{"compound": "Ra7BaPd2Te2", "space_group": "P-3m1", "method": "anisotropic Eliashberg theory in r2SCAN", "superconducting temperature by anisotropic Eliashberg theory in r2SCAN [K]": 0.0}
{"compound": "CoSbTe", "space_group": "P213", "system": "(100) slab, no spin", "method": "r2SCAN", "ionization potential [eV]": 4.8}